First-principles data

Formula & System & Functional & Remark & Minimum removal energy over the sites sampled, any ligands coming from the surface [eV] \\
\hline
reconstructed hydroxylated (0001) surface of hexagonal La$_2$O$_3$, carrying OH groups, following adsorption of 6.7 HF per nm² & removal of one surface atom as LaF3(g), A = 1.20 nm² per surface cell & HSE06//r2SCAN+rVV10 & not checked against measurements; a rebuilt layer, which a real surface needn't reach; an upper bound & 4.67 \\